Computed values

elementary step *SiH3N(C(CH3)(NCH(CH3)2))(CH(CH3)2) → *iPr-amd + *SiH3 on NiSi(111) (Ni/Si-terminated), iPr-amd: N,N'-diisopropylacetamidinate / harmonic transition-state theory on r2SCAN+rVV10//rev-vdW-DF2 (remark: the same calculation in rev-vdW-DF2 missed its lab check on barriers) / log10 of the forward rate constant in s⁻¹ (200 °C) 4.7 / log10 of the forward rate constant in s⁻¹ (300 °C) 6.1 / log10 of the forward rate constant in s⁻¹ (400 °C) 7.0 / log10 of the backward rate constant in s⁻¹ (300 °C, per site at unit coverages) -8.8 / log10 of the reaction probability per collision from the gas (300 °C) -0.7
F-transfer step from adsorbed SiHF3 to the Mo(111) surface, SiHF3* → SiHF2* + F* / harmonic transition-state theory on r2SCAN+rVV10//rev-vdW-DF2 (remark: the same calculation in rev-vdW-DF2 missed its lab check on barriers; it probably has a faster way to split; the saddle is mainly another motion than the bond's breaking) / log10 of the forward rate constant in s⁻¹ (200 °C) 10.9 / log10 of the forward rate constant in s⁻¹ (300 °C) 11.2 / log10 of the forward rate constant in s⁻¹ (400 °C) 11.3 / log10 of the backward rate constant in s⁻¹ (300 °C, per site at unit coverages) -5.4 / log10 of the reaction probability per collision from the gas (300 °C) -0.3
the reaction Ni(dmap)2* → Ni(CH3N(CH3)CH2C(CH3)O)(dmap)* + H* on Si-terminated NiSi2(111), dmap: 1-dimethylamino-2-propoxide / harmonic transition-state theory on RPBE//rev-vdW-DF2 (remark: only an estimate, as no saddle converged) / log10 of the forward rate constant in s⁻¹ (200 °C) 8.4 / log10 of the forward rate constant in s⁻¹ (300 °C) 9.4 / log10 of the forward rate constant in s⁻¹ (400 °C) 10.1 / log10 of the backward rate constant in s⁻¹ (300 °C, per site at unit coverages) -0.2 / log10 of the reaction probability per collision from the gas (300 °C) -10.3
surface reaction AlCl* ⟶ Al* + Cl* on the Al/Co-terminated CoAl(110) slab / harmonic transition-state theory on r2SCAN+rVV10//rev-vdW-DF2 (remark: the same calculation in rev-vdW-DF2 missed its lab check on barriers; the slab's lower magnetic state isn't used) / log10 of the forward rate constant in s⁻¹ (200 °C) 0.9 / log10 of the forward rate constant in s⁻¹ (300 °C) 2.9 / log10 of the forward rate constant in s⁻¹ (400 °C) 4.3 / log10 of the backward rate constant in s⁻¹ (300 °C, per site at unit coverages) 8.0 / log10 of the reaction probability per collision from the gas (300 °C) 0.0
the reaction RhH(CO)2* → Rh(CO)2* + H* on Al/Rh-terminated RhAl(110) / harmonic transition-state theory on r2SCAN+rVV10//rev-vdW-DF2 (remark: the same calculation in rev-vdW-DF2 missed its lab check on barriers) / log10 of the forward rate constant in s⁻¹ (200 °C) 11.8 / log10 of the forward rate constant in s⁻¹ (300 °C) 12.1 / log10 of the forward rate constant in s⁻¹ (400 °C) 12.3 / log10 of the backward rate constant in s⁻¹ (300 °C, per site at unit coverages) 7.9
PtF3* ⟶ PtF2* + F* at the Si-terminated (011) facet of PtSi (lattice constants b < a < c) / harmonic transition-state theory on RPBE//rev-vdW-DF2 / log10 of the forward rate constant in s⁻¹ (200 °C) 13.0 / log10 of the forward rate constant in s⁻¹ (300 °C) 13.0 / log10 of the forward rate constant in s⁻¹ (400 °C) 13.0 / log10 of the backward rate constant in s⁻¹ (300 °C, per site at unit coverages) 1.7
reaction Ru(acac)2(CO)2* → Ru(CH3C(O)CHC(CH2)O)(acac)(CO)2* + H* on Ru(0001) precovered with 12.6 Si per nm², 1.59 nm² cell, acac: acetylacetonate / harmonic transition-state theory on optB88-vdW//rev-vdW-DF2 (remark: the same calculation in rev-vdW-DF2 missed its lab check on clean surfaces' barriers; the surface itself rearranges; an adsorbed state may be short-lived; the layer has a lower arrangement that the search missed; the barrier may be far too high, as the path may not begin at the reactant's lowest pose; the layer rearranges into a lower form than its reference; the search may have missed a lower arrangement of the layer; only an estimate, as no saddle converged; may be too fast, as any rise to the separated fragments isn't counted) / log10 of the forward rate constant in s⁻¹ (200 °C) 4.7 / log10 of the forward rate constant in s⁻¹ (300 °C) 5.7 / log10 of the forward rate constant in s⁻¹ (400 °C) 6.3
dissociation of adsorbed TiF2 into adsorbed TiF and an adsorbed F atom on Al-terminated γ-TiAl(110) / harmonic transition-state theory on r2SCAN+rVV10//rev-vdW-DF2 (remark: the same calculation in rev-vdW-DF2 missed its lab check on barriers; the energy of spin polarization is rev-vdW-DF2's; the slab's lower magnetic state isn't used) / log10 of the forward rate constant in s⁻¹ (200 °C) -1.2 / log10 of the forward rate constant in s⁻¹ (300 °C) 1.2 / log10 of the forward rate constant in s⁻¹ (400 °C) 3.0 / log10 of the backward rate constant in s⁻¹ (300 °C, per site at unit coverages) 8.8
RhCl(PF3)2* → Rh(PF3)2* + Cl* on Rh(111) precovered with 12.7 H/nm², 1.57 nm² cell / harmonic transition-state theory on RPBE//rev-vdW-DF2 (remark: may be too fast, as any rise to the separated fragments isn't counted) / log10 of the forward rate constant in s⁻¹ (200 °C) 9.6 / log10 of the forward rate constant in s⁻¹ (300 °C) 10.1 / log10 of the forward rate constant in s⁻¹ (400 °C) 10.5 / log10 of the reaction probability per collision from the gas (300 °C, if the layer doesn't block it) 0.0
the reaction SiCl2CH3* → CH3* + SiCl2* on Si-terminated C54-TiSi2(111) / harmonic transition-state theory on rev-vdW-DF2 (remark: this method missed its lab check on barriers) / log10 of the forward rate constant in s⁻¹ (200 °C) 3.6 / log10 of the forward rate constant in s⁻¹ (300 °C) 5.1 / log10 of the forward rate constant in s⁻¹ (400 °C) 6.2 / log10 of the backward rate constant in s⁻¹ (300 °C, per site at unit coverages) 7.8
*SiI4 → *SiI3 + *I on t-MoSi2(112) (tetragonal phase, Si-terminated) / harmonic transition-state theory on r2SCAN+rVV10//rev-vdW-DF2 (remark: the same calculation in rev-vdW-DF2 missed its lab check on barriers; an adsorbate has partly split; the saddle is mainly another motion than the bond's breaking) / log10 of the forward rate constant in s⁻¹ (200 °C) 4.1 / log10 of the forward rate constant in s⁻¹ (300 °C) 5.5 / log10 of the forward rate constant in s⁻¹ (400 °C) 6.5
step in which adsorbed Ta(CH3)3Cl2 and adsorbed Al(CH3)3 react to give adsorbed Al(CH3)3Cl and adsorbed Ta(CH3)3Cl on Al-terminated Al3Ta(110) / harmonic transition-state theory on optB88-vdW//rev-vdW-DF2 (remark: the same calculation in rev-vdW-DF2 missed its lab check on barriers; an adsorbed state has a lower form, perhaps behind a barrier; DFT didn't follow the whole path) / log10 of the forward rate constant in s⁻¹ (200 °C, per site at unit coverages) 7.9 / log10 of the forward rate constant in s⁻¹ (300 °C, per site at unit coverages) 8.5 / log10 of the forward rate constant in s⁻¹ (400 °C, per site at unit coverages) 8.9
reaction ZrI4* + Si* → ZrI3* + SiI* on Si-terminated ZrSi2(021) (axes c < a < b) / harmonic transition-state theory on optB88-vdW//rev-vdW-DF2 (remark: the same calculation in rev-vdW-DF2 missed its lab check on barriers) / log10 of the forward rate constant in s⁻¹ (200 °C, per site at unit coverages) 8.6 / log10 of the forward rate constant in s⁻¹ (300 °C, per site at unit coverages) 9.2 / log10 of the forward rate constant in s⁻¹ (400 °C, per site at unit coverages) 9.6 / log10 of the backward rate constant in s⁻¹ (300 °C, per site at unit coverages) 7.4
elementary step CHOH* → CH* + OH* on Ni-terminated δ-phase Ni2Si(100) (b < a < c setting) / harmonic transition-state theory on RPBE//rev-vdW-DF2 / log10 of the forward rate constant in s⁻¹ (200 °C) 3.0 / log10 of the forward rate constant in s⁻¹ (300 °C) 4.8 / log10 of the forward rate constant in s⁻¹ (400 °C) 6.0 / log10 of the backward rate constant in s⁻¹ (300 °C, per site at unit coverages) 0.6
*AlCl2I → *AlClI + *Cl on theta-CuAl2(001) (Al-terminated) / harmonic transition-state theory on rev-vdW-DF2 (remark: this method missed its lab check on barriers) / log10 of the forward rate constant in s⁻¹ (200 °C) 8.8 / log10 of the forward rate constant in s⁻¹ (300 °C) 9.5 / log10 of the forward rate constant in s⁻¹ (400 °C) 9.9 / log10 of the backward rate constant in s⁻¹ (300 °C, per site at unit coverages) 9.7 / log10 of the reaction probability per collision from the gas (300 °C) 0.0
F-transfer step from adsorbed W(C2H5)F4 to the W(110) surface, W(C2H5)F4* → W(C2H5)F3* + F* / harmonic transition-state theory on optB88-vdW//rev-vdW-DF2 (remark: the same calculation in rev-vdW-DF2 missed its lab check on barriers; no saddle, as the path falls straight to the products) / log10 of the forward rate constant in s⁻¹ (200 °C) 12.6 / log10 of the forward rate constant in s⁻¹ (300 °C) 12.6 / log10 of the forward rate constant in s⁻¹ (400 °C) 12.7 / log10 of the backward rate constant in s⁻¹ (300 °C, per site at unit coverages) 7.8
the reaction AlClI3* → AlClI2* + I* on Al-terminated Al3Ti(110) / harmonic transition-state theory on r2SCAN+rVV10//rev-vdW-DF2 (remark: the same calculation in rev-vdW-DF2 missed its lab check on barriers; a bond is so stretched that an adsorbate may be little more than its pieces; further bonds break past the saddle) / log10 of the forward rate constant in s⁻¹ (200 °C) 12.0 / log10 of the forward rate constant in s⁻¹ (300 °C) 12.1 / log10 of the forward rate constant in s⁻¹ (400 °C) 12.1
reaction Ir(EtCp)(chd)* + O* → Ir(cyclo[CH2CHCHCHCHCH])(EtCp)* + OH* on Ir(111), chd: 1,3-cyclohexadiene / harmonic transition-state theory on rev-vdW-DF2 (remark: this method missed its lab check on barriers) / log10 of the forward rate constant in s⁻¹ (200 °C, per site at unit coverages) 1.1 / log10 of the forward rate constant in s⁻¹ (300 °C, per site at unit coverages) 3.4 / log10 of the forward rate constant in s⁻¹ (400 °C, per site at unit coverages) 5.0 / log10 of the backward rate constant in s⁻¹ (300 °C, per site at unit coverages) -17.0
reaction Nb(N(CH3)2)* + H* → Nb* + HN(CH3)2* on Si-terminated NbSi2(10-12) / harmonic transition-state theory on optB88-vdW//rev-vdW-DF2 (remark: the same calculation in rev-vdW-DF2 missed its lab check on barriers) / log10 of the forward rate constant in s⁻¹ (200 °C, per site at unit coverages) -6.4 / log10 of the forward rate constant in s⁻¹ (300 °C, per site at unit coverages) -3.1 / log10 of the forward rate constant in s⁻¹ (400 °C, per site at unit coverages) -0.7
reaction Ti(N(CH3)2)3(Cp)* → Ti(N(CH3)2)2(Cp)* + N(CH3)2* on N/Ti-terminated TiN(100) / harmonic transition-state theory on RPBE//rev-vdW-DF2 (remark: the reactant is unbound in this method, so this means little) / log10 of the forward rate constant in s⁻¹ (200 °C) -13.6 / log10 of the forward rate constant in s⁻¹ (300 °C) -9.5 / log10 of the forward rate constant in s⁻¹ (400 °C) -6.6
the reaction Ru(CO)5* → Ru(CO)4* + CO* on Ru/Si-terminated CsCl-type RuSi(110) / harmonic transition-state theory on rev-vdW-DF2 (remark: this method missed its lab check on barriers; it probably has a faster way to split; further bonds break past the saddle) / log10 of the forward rate constant in s⁻¹ (200 °C) 10.0 / log10 of the forward rate constant in s⁻¹ (300 °C) 10.4 / log10 of the forward rate constant in s⁻¹ (400 °C) 10.7 / log10 of the backward rate constant in s⁻¹ (300 °C, per site at unit coverages) -4.2 / log10 of the reaction probability per collision from the gas (300 °C) 0.0
decomposition of adsorbed Al(N(CH3)2)(acac) to adsorbed Al(acac) and N(CH3)2 fragments on Al3Sc(111) with Al/Sc termination, acac: acetylacetonate / harmonic transition-state theory on rev-vdW-DF2 (remark: this method missed its lab check on barriers) / log10 of the forward rate constant in s⁻¹ (200 °C) 2.1 / log10 of the forward rate constant in s⁻¹ (300 °C) 4.0 / log10 of the forward rate constant in s⁻¹ (400 °C) 5.3 / log10 of the backward rate constant in s⁻¹ (300 °C, per site at unit coverages) 8.0
the reaction CH3C(CH)OH* → CH2C(CH)OH* + H* on Pt(111) / harmonic transition-state theory on RPBE//rev-vdW-DF2 / log10 of the forward rate constant in s⁻¹ (200 °C) 2.6 / log10 of the forward rate constant in s⁻¹ (300 °C) 4.4 / log10 of the forward rate constant in s⁻¹ (400 °C) 5.7 / log10 of the backward rate constant in s⁻¹ (300 °C, per site at unit coverages) 5.2
dissociation of adsorbed Co(CH3N(CH3)CH2CHN(CH3)CH3) into Co* and CH3N(CH3)CH2CHN(CH3)CH3* on Co(0001) / harmonic transition-state theory on optB88-vdW//rev-vdW-DF2 (remark: the same calculation in rev-vdW-DF2 missed its lab check on barriers) / log10 of the forward rate constant in s⁻¹ (200 °C) 3.7 / log10 of the forward rate constant in s⁻¹ (300 °C) 5.4 / log10 of the forward rate constant in s⁻¹ (400 °C) 6.5 / log10 of the backward rate constant in s⁻¹ (300 °C, per site at unit coverages) 7.0
CH3CC* + O* → CH2CC* + OH* step on the (111) surface of Ni / harmonic transition-state theory on r2SCAN+rVV10//rev-vdW-DF2 (remark: the same calculation in rev-vdW-DF2 missed its lab check on barriers) / log10 of the forward rate constant in s⁻¹ (200 °C, per site at unit coverages) 1.7 / log10 of the forward rate constant in s⁻¹ (300 °C, per site at unit coverages) 3.6 / log10 of the forward rate constant in s⁻¹ (400 °C, per site at unit coverages) 5.0 / log10 of the backward rate constant in s⁻¹ (300 °C, per site at unit coverages) 4.8
fluorine transfer from adsorbed Al(N(CH3)2)F to the Al-terminated RuAl(100) surface leaving adsorbed Al(N(CH3)2) / harmonic transition-state theory on rev-vdW-DF2 (remark: this method missed its lab check on barriers) / log10 of the forward rate constant in s⁻¹ (200 °C) 5.0 / log10 of the forward rate constant in s⁻¹ (300 °C) 6.5 / log10 of the forward rate constant in s⁻¹ (400 °C) 7.5 / log10 of the backward rate constant in s⁻¹ (300 °C, per site at unit coverages) 8.7
*CNH2 → *CNH + *H on t-WSi2(112) (tetragonal phase, Si-terminated) / harmonic transition-state theory on RPBE//rev-vdW-DF2 (remark: the surface itself rearranges) / log10 of the forward rate constant in s⁻¹ (200 °C) 4.0 / log10 of the forward rate constant in s⁻¹ (300 °C) 5.5 / log10 of the forward rate constant in s⁻¹ (400 °C) 6.7 / log10 of the backward rate constant in s⁻¹ (300 °C, per site at unit coverages) 4.6
loss of Cl from Al(N(CH3)2)2Cl* to form Al(N(CH3)2)2* + Cl* on the IrAl(110) facet with a mixed aluminum–iridium top layer / harmonic transition-state theory on rev-vdW-DF2 (remark: this method missed its lab check on barriers) / log10 of the forward rate constant in s⁻¹ (200 °C) 6.3 / log10 of the forward rate constant in s⁻¹ (300 °C) 7.5 / log10 of the forward rate constant in s⁻¹ (400 °C) 8.4 / log10 of the backward rate constant in s⁻¹ (300 °C, per site at unit coverages) 8.8 / log10 of the reaction probability per collision from the gas (300 °C) 0.0
surface reaction CHCCCH(ad) → 2 CHC(ad) on the Si-terminated (011) face of IrSi (lattice constants b < a < c) / harmonic transition-state theory on RPBE//rev-vdW-DF2 (remark: the barrier may be too low, as DFT didn't follow the whole path) / log10 of the forward rate constant in s⁻¹ (200 °C) -3.7 / log10 of the forward rate constant in s⁻¹ (300 °C) -0.7 / log10 of the forward rate constant in s⁻¹ (400 °C) 1.5 / log10 of the backward rate constant in s⁻¹ (300 °C, per site at unit coverages) 5.0 / log10 of the reaction probability per collision from the gas (300 °C) -2.1